Calculated properties

| Compound | Space group | Method | Single-crystal elastic constant C11 [GPa] | Single-crystal elastic constant C12 [GPa] | Single-crystal elastic constant C13 [GPa] | Single-crystal elastic constant C33 [GPa] | Single-crystal elastic constant C44 [GPa] | Single-crystal elastic constant C15 [GPa] |
|---|---|---|---|---|---|---|---|---|
| CaBiTaO6 | P-31c, no. 163 | DFT-r2SCAN | 220 | 119 | 55.1 | 97.6 | 41.5 | 9.8 |